Calculations on P21/c ZrO$_{2}$ with 3.12% of the cations replaced by Y and 3.12% by V (fully relaxed, single Zr$_{30}$YVO$_{64}$ SQS) with r²SCAN+rVV10 yield a mean interatomic distance from V to its bonded neighbors of 1.832 Å.